Computed values

crystal	space group	case	functional	remark	result
Li8NbO6	No. 148	N incorporated on the O sublattice, N doping level: 8.33%	PBEsol	-	density of states within about 0.4 eV of the Fermi energy 0.286 states/eV per atom
In5AlAs6	P-1	neutral In vacancy (site 3 of 3), 36-atom cell	r²SCAN	-	density of states within about 0.4 eV of the Fermi energy 0.414 states/eV per atom
TaNb2N3	P-3m1	Zr substituting for Nb (site 1 of 2), 1 in 16	r²SCAN	-	density of states within about 0.4 eV of the Fermi energy 0.207 states/eV per atom
Mn2B	No. 70	-	r²SCAN	-	density of states within about 0.4 eV of the Fermi energy 0.927 states/eV per atom
Sc4Ir7Ge6	Im-3m	Ga substituting for Ge, 1 in 12	HSE06	-	density of states within about 0.4 eV of the Fermi energy 0.315 states/eV per atom
4H(b)-TaSe2	-	Sb incorporated on the Se sublattice (site 2 of 2), site fraction 1/32	r2SCAN+D3(BJ)	doubtful: the cells may differ in a second way, such as a distortion that only some of them made, so their differences needn't come from the stated change	density of states within about 0.4 eV of the Fermi energy 0.524 states/eV per atom
Ca3Au2Ga7	No. 12	-	HSE06	-	density of states within about 0.4 eV of the Fermi energy 0.297 states/eV per atom
RhPd3Te6	No. 146	-	WC	-	density of states within about 0.4 eV of the Fermi energy 0.547 states/eV per atom
HfScZr6Sb4P4	No. 8	-	rev-vdW-DF2	-	density of states within about 0.4 eV of the Fermi energy 0.401 states/eV per atom
purple plague (AuAl2)	No. 225	Ni incorporated on the Au sublattice, site fraction 1/8	vdW-DF-C09	-	density of states within about 0.4 eV of the Fermi energy 0.307 states/eV per atom
CaPdIn4	No. 11	-	r2SCAN+SOC	-	density of states within about 0.4 eV of the Fermi energy 0.337 states/eV per atom
rutile VO2	P42/mnm	W substituting for V, 12.5% W	r²SCAN	-	density of states within about 0.4 eV of the Fermi energy 0.348 states/eV per atom; spin polarisation in the vicinity of the Fermi level 99.39 %; net μ_spin per cell 9.001 μ_B; highest spin moment of any atom 1.451 μ_B
Ti2NAs	No. 194	neutral As vacancy, 32-atom supercell	optPBE-vdW	-	density of states within about 0.4 eV of the Fermi energy 0.470 states/eV per atom
MoNiB2	P21/m	neutral H interstitial, 32-atom cell	r²SCAN	-	density of states within about 0.4 eV of the Fermi energy 0.266 states/eV per atom
LaZnAl2Si	No. 107	Hf incorporated on the La sublattice, site fraction 1/9	optB88-vdW	-	density of states within about 0.4 eV of the Fermi energy 0.470 states/eV per atom
Zr2NiSi3	Fmmm	neutral Zr vacancy (next to 2 Ni and 10 Si), 24-atom cell	BLYP	-	density of states within about 0.4 eV of the Fermi energy 0.389 states/eV per atom
CaHf3Pd12	No. 123	Zr incorporated on the Hf sublattice (site 1 of 2), site fraction 1/6	optPBE-vdW	-	density of states within about 0.4 eV of the Fermi energy 0.275 states/eV per atom
Zr4CO	No. 10	-	HSE06	-	density of states within about 0.4 eV of the Fermi energy 0.553 states/eV per atom; VRH shear modulus G 73.98 GPa; modulus of elasticity (Hill average) 190.6 GPa; Hill-averaged Poisson ratio 0.288; longitudinal wave velocity of the polycrystalline aggregate 6.144 km/s; transverse elastic wave velocity in the polycrystal 3.353 km/s
Sc4O5	No. 87	neutral O vacancy (5-fold site), 36-atom supercell	HSE06	-	density of states within about 0.4 eV of the Fermi energy 0.258 states/eV per atom
TaMo3SeS5Te2	No. 8	-	rev-vdW-DF2	-	density of states within about 0.4 eV of the Fermi energy 0.321 states/eV per atom
IrCoNiAl3	No. 38	neutral Co vacancy, 24-atom supercell	r2SCAN+rVV10	-	density of states within about 0.4 eV of the Fermi energy 0.304 states/eV per atom; spin polarisation in the vicinity of the Fermi level 17.82 %; net μ_spin per cell 2.579 μ_B; highest spin moment of any atom 1.002 μ_B
TaNb2WC3	No. 160	-	HSE06	-	density of states within about 0.4 eV of the Fermi energy 0.349 states/eV per atom
Ta4GaAlC2	No. 187	P incorporated on the C sublattice, site fraction 1/8	SOGGA	-	density of states within about 0.4 eV of the Fermi energy 0.376 states/eV per atom
Ni2B	No. 140	Al incorporated on the B sublattice, Al doping level: 12.5%	optB88-vdW	-	density of states within about 0.4 eV of the Fermi energy 0.672 states/eV per atom